With r²SCAN, we obtain for orthorhombic Zn$_{2}$CdS$_{3}$ (space group No. 36) (remark: without LO-TO splitting) a maximum zone-center phonon frequency (no LO-TO splitting) of 332 1/cm.
Calculations on ScGaAl2N4 (space group Cmmm) with PET-OMat-S (machine-learned potential) (remark: without LO-TO splitting) yield a maximum zone-center phonon frequency (no LO-TO splitting) of 725 1/cm.